Task: estimate the r²SCAN+U result for NiY2SiO6 in P2_1/c, No. 14.
Answer: formation energy per atom -3.2 eV atom⁻¹

Q: What does r2SCAN meta-GGA give for RbAgNO3F in P-6m2, No. 187?
A: The formation energy per atom is -1.1 eV atom⁻¹.

Q: What does r²SCAN+U+rVV10 give for BiCoMn2O6 in P21/c?
A: The formation energy per atom is -1.6 eV atom⁻¹.

Q: What does r²SCAN+rVV10 give for AlP3F18 in R32, No. 155?
A: The formation energy per atom is -2.9 eV atom⁻¹.

Task: estimate the HSE06 hybrid DFT result for Ra2SiO4 in Pnma.
Answer: formation energy per atom -3.0 eV atom⁻¹

Q: What does r2SCAN meta-GGA give for Sr3Y2P4 in Pnma?
A: The formation energy per atom is -1.5 eV atom⁻¹.

Q: What does r2SCAN meta-GGA give for ordered Sn0.5Ge0.25Si0.25 in P3, No. 143?
A: The formation energy per atom is 0.1 eV atom⁻¹.

Q: What does r2SCAN meta-GGA give for V3ScCa4O12 in Ia-3, No. 206?
A: The formation energy per atom is -3.1 eV atom⁻¹.

Task: estimate the r²SCAN+rVV10 result for ordered NiSb0.5P0.5 in P-3m1, No. 164.
Answer: formation energy per atom -0.3 eV atom⁻¹

Task: estimate the r2SCAN meta-GGA result for MoTaO in P2_1, No. 4.
Answer: formation energy per atom -1.4 eV atom⁻¹

Q: What does r2SCAN meta-GGA give for Sr2RuO5 in C2/m?
A: The formation energy per atom is -2.2 eV atom⁻¹.

In the lab, MoSi2 (I4/mmm) shows a formation enthalpy of -132 kJ/mol.
Q: What does r2SCAN meta-GGA give for hexagonal molybdenum disilicide?
A: The formation energy per atom is -0.4 eV atom⁻¹.

Task: estimate the r²SCAN+U+rVV10 result for MnWO3(SeO4) in C2/m.
Answer: formation energy per atom -1.5 eV atom⁻¹

Q: What does r²SCAN+rVV10 give for PtCo2S3 in P-3m1, No. 164?
A: The formation energy per atom is -0.4 eV atom⁻¹.

Q: What does r²SCAN+rVV10 give for ErH2(BH4) in P21/c (no spin)?
A: The formation energy per atom is -0.4 eV atom⁻¹.

In the lab, NbC (fcc, Fm-3m) shows a formation enthalpy of -139.8 kJ/mol, or -0.7245 eV/atom (298 K).
Q: What does r2SCAN meta-GGA give for rock-salt NbC in Fm-3m (no spin)?
A: The formation energy per atom is -0.6 eV atom⁻¹.

Task: estimate the r2SCAN meta-GGA result for PdMnGe in Pnma, No. 62.
Answer: formation energy per atom -0.4 eV atom⁻¹

Task: estimate the r²SCAN+D4 result for TeS2 (tellurium disulfide) in C2, No. 5.
Answer: formation energy per atom 0.1 eV atom⁻¹

Task: estimate the r²SCAN+rVV10 result for MnN (manganese mononitride) in P6_3/mmc, No. 194.
Answer: formation energy per atom -0.4 eV atom⁻¹

Task: estimate the r2SCAN meta-GGA result for AgZrO3 in Im-3.
Answer: formation energy per atom -2.2 eV atom⁻¹

Task: estimate the r²SCAN+rVV10 result for OsCs2Br6 in I4/mmm, No. 139.
Answer: formation energy per atom -1.1 eV atom⁻¹

Task: estimate the r²SCAN+U result for Mn4O8H3 in Pm, No. 6.
Answer: formation energy per atom -1.7 eV atom⁻¹

Task: estimate the r²SCAN+rVV10 result for HfSiF8 in P-1, No. 2.
Answer: formation energy per atom -3.7 eV atom⁻¹

Q: What does r2SCAN meta-GGA give for Ti2AlAgO6 in C2/m, No. 12?
A: The formation energy per atom is -2.8 eV atom⁻¹.